Calculated properties

* bixbyite In<sub>2</sub>O<sub>3</sub>, Mg<sub>In</sub>, In position of site symmetry C2, defect charge -1: r2SCAN meta-GGA Mg–O distance to the 2 nearest O neighbors 2.09 Å, stretching force constant between magnesium and each of its 2 nearest oxygen atoms 2.0 eV/Å², d(Mg–O) for the 3rd–4th nearest O atoms 2.19 Å, Mg–O stretching force constant for the 3rd to 4th nearest O atoms 0.2 eV/Å², magnesium–oxygen separation for the 5th to 6th closest neighbouring oxygen atoms 2.21 Å, radial spring constant between magnesium and the 5th to 6th closest oxygen atoms 0.0 eV/Å²
* formation of the HfClBr<sub>2</sub>⁺/Br⁻ ion pair in electron collisions with free HfClBr<sub>3</sub> molecules: B2GP-PLYP-D3(BJ)//ωB97X-D3(BJ) (remark: not checked against measurements) thermodynamic energy threshold E<sub>thr</sub> at 0 K 8.97 eV